Computed values

With r2SCAN+D3(BJ)-ATM, we obtain for HfSe2 (space group No. 14) (remark: without LO-TO splitting) an ω_max(Γ) of 247 1/cm.